First-principles data

compound & space group & case & functional & remark & result & measured \\
\hline
cyclo[CH(SiH3)CHCHCHCH] adsorbed on Si/Ti-terminated C54-TiSi2(131) (axes a < b < c) & - & - & detailed balance with unit sticking on rev-vdW-DF2 & this method missed its lab check on binding energies & log₁₀ of the desorption rate coefficient in s⁻¹ at 200 °C -6.0; log₁₀ of the desorption rate coefficient in s⁻¹ at 300 °C -1.6; log₁₀ of the desorption rate coefficient in s⁻¹ at 400 °C 1.5 & - \\
homogeneous gas-phase protolytic reaction between Ga(CH3)3 and N2H4 producing Ga(NH2NH)(CH3)2 and CH4 & - & - & PBE0-D3(BJ)//ωB97X-D3(BJ) & - & enthalpy change from reactants to products at 298 K -63.6 kJ/mol & - \\
the aqueous cleavage of the Si-N bond of Si(OH)3-NHSi(CH3)3 (a cluster model of SiCN) by water & - & 3 further explicit waters, in pure water, associative path & ωB97M-V/C-PCM//B3LYP-D4 & this method missed its lab check; ωB97M-V's Si-N barriers are far below those from measured etch rates & free energy of activation ΔG_act (25 °C, max. rise from reactants or any prior minimum) 81.0 kJ/mol; log10 of the pseudo-first-order Eyring rate constant per bond in s⁻¹ at 25 °C in pure water -1.4 & - \\
Σ35 (513)[11-2] symmetric tilt grain boundary in rock-salt TiC & - & - & r2SCAN & - & nearest-neighbor C-C distance (shortest) 1.40 Å; min. C-Ti interatomic distance, d_min 1.99 Å; nearest-neighbor Ti-Ti distance (shortest) 2.80 Å & - \\
non-crystalline In-Zn oxide of metal composition In:Zn = 1:3 & - & Zn atom (bonded to 5 O at 2.03 to 2.24 Å), defect-free, melt-quenched sample 3 & r2SCAN & such values missed their lab check; a learned potential made the glass & ⁶⁷Zn C_Q 17.9 MHz; ηQ 0.59 & - \\
aluminum & Fm-3m & (775) surface, vicinal to (111), no surface reconstruction & RPBE on rescaled PBEsol geometries & not checked against measurements & vacuum work function 3.99 eV & Al (Fm-3m): work function 4.24 eV (298 K, contact potential difference) \\
gas-phase dissociative electron attachment e⁻ + TMCTS → C3H13O4Si4⁻ (SMILES C[SiH]1O[SiH]O[SiH](C)O[SiH](C)O1) + CH3 & - & parent molecule: 2,4,6,8-tetramethylcyclotetrasiloxane & ωB97M-V//ωB97X-D3(BJ) & not checked against measurements & 0 K thermochemical threshold energy 2.42 eV & - \\
dried non-crystalline SiO2 with strained, surface-exposed Si and free OH at an areal density of 1.4 nm⁻² & - & C atom (in C3H7Cl2Si; bonded to 2 H, C and Si) of reacted Si(nPr)Cl3 (split into C3H7Cl2Si (on O) and Cl (on Si)), coverage 0.69 × 10¹⁴ cm⁻² & r2SCAN on r2SCAN+rVV10 geometries & one small patch, and a learned potential made the glass; the surface is metastable, as it has a lower form; other products may be lower & Bader atomic charge q(C) in the electronic ground state -0.72 e; atoms-in-molecules (AIM) charge on C with the core vacancy present and its charge counted -1.41 e; adsorbate Bader electron gain in the core-hole state (overstates charge transfer) 0.09 & - \\